{"compound": "NiAl4Ge", "space_group": "P4/mmm", "method": "PET-OMat-S (machine-learned potential)", "bulk modulus [GPa]": 84}
{"compound": "Zr4PtCu", "space_group": "I422", "method": "EAM (force field)", "bulk modulus [GPa]": 120}
{"compound": "TiNb2Mo5", "space_group": "I4/mmm", "method": "DFT (PBEsol)", "bulk modulus [GPa]": 235}
{"compound": "La3Au3BiSbPH3", "space_group": "R3", "method": "SevenNet-0+D3(BJ) (machine-learned potential)", "bulk modulus [GPa]": 70}
{"compound": "Ca2Pd3Au", "space_group": "R-3m", "method": "HSE06 hybrid DFT", "bulk modulus [GPa]": 94}
{"compound": "AuPd2Zn", "space_group": "P4/mmm", "method": "PET-OMAD-S (machine-learned potential)", "bulk modulus [GPa]": 167}
{"compound": "KLiBeTe2", "space_group": "P3m1", "method": "HSE06 hybrid DFT", "bulk modulus [GPa]": 28}
{"compound": "Li2NbPO6", "space_group": "R-3", "method": "DFT (PBEsol)", "bulk modulus [GPa]": 182}
{"compound": "Cs2Mg3SiAs4", "space_group": "C222", "method": "DFT (PBEsol)", "bulk modulus [GPa]": 25}
{"compound": "TiNbRu", "space_group": "I4mm", "method": "PET-MAD-S 1.6 (machine-learned potential)", "bulk modulus [GPa]": 166}
{"compound": "half-Heusler HfIrAs", "space_group": "F-43m", "method": "MACE-MPA-0 (machine-learned potential)", "bulk modulus [GPa]": 183}
{"compound": "MoPt3Zn2", "space_group": "P4/mmm", "method": "DFT (PBEsol)", "bulk modulus [GPa]": 226}